Simulation summary

Compound & Space group & System & Method & Result \\
\hline
Pd$_{5}$PtSn$_{2}$ & Pbam, orthorhombic & - & r2SCAN meta-GGA & electric field gradient (EFG) V$_{zz}$ at platinum nuclei -18.6 ×10²¹ V/m²; η$_{Q}$(Pt) 0.00 \\
monoclinic lithium carbonate & - & T = 300 K & r2SCAN meta-GGA & percentage share of four-phonon interactions in the scattering of heat-conducting phonons 15; percent of lattice heat conduction due to interband phonon tunneling 3 \\